First-principles data

## V5Si4 (Pnma)
r²SCAN results
G: 96 GPa
E-modulus: 240 GPa

## Ta3B2 (P4/mbm)
r²SCAN results
G: 200 GPa
E-modulus: 482 GPa